compound & space group & system & method & result & experiment \\
\hline
SrPbO$_{3}$ & Imma & - & DFT-r2SCAN & mass density 7.629 g/cm^3; mean distance to the closest neighbouring atom 2.235 Å; length of lattice vector a 5.934 Å; cell parameter along the b axis 8.394 Å; unit-cell edge length c 5.993 Å; avg. NN distance at the Pb site (6 neighbors) 2.173 Å & SrPbO3 (perovskite, Pnma): density = 7.828 g/cm³ (from unit-cell volume) \\
Ag$_{2}$PdAuSn$_{2}$ & P4/nmm & keeping the Cu$_{2}$PdAuSn$_{2}$ lattice & DFT-r2SCAN & theoretical VBM–CBM gap 0.00 eV & - \\